Calculated properties

We ran ωB97M-V//ωB97X-D3(BJ) on the reaction GeS2(g) + e⁻ → GeS⁻(g) + S(g) (remark: not checked against measurements) and found that its thermochemical threshold energy at 0 K is 2.03 eV.
When the gas-phase addition of CH3OH to MoO2F2 to form MoO(CH3O)(OH)F2 is calculated with ωB97X-D3(BJ), the Hirshfeld charge on the Mo in the product is 1.05 e.
We ran HSE06 on a Bi atom occupying a W lattice site in 2H-WSe2 in P6_3/mmc (remark: a lower state may be missing; this method missed its lab check on levels) and found that its zero phonon line (electron capture at charge 0) is 0.97 eV, its relaxation energy (electron capture at charge 0) is 0.03 eV, its emission peak if radiative (electron capture at charge 0) is 0.94 eV and its emission width at 300 K (electron capture at charge 0) is 0.09 eV.
When the etch step (*N)2(*NH)Si(OCH3) + HF(g) + H2O(g) → (*N)2(*NH)SiF + CH3OH(g) + H2O(g) (HF replacing OCH3, with H2O as the proton's relay) on β-Si3N4(0001) slab capped with 6.0 NH2/nm² and 6.0 NH/nm² (computational cell spanning 1.50 nm² in the surface plane) is calculated with r2SCAN+rVV10, the Si-F distance at the transition state (a bond that the reaction forms) is 1.73 Å, the O-H distance at the transition state (a bond that the reaction forms, shorter of two) is 0.97 Å, the O-H distance at the transition state (a bond that the reaction forms, longer of two) is 1.02 Å, the F-H distance at the transition state (a bond that the reaction breaks) is 2.35 Å, the O-H distance at the transition state (a bond that the reaction breaks) is 1.58 Å and the Si-O distance at the transition state (a bond that the reaction breaks) is 2.23 Å.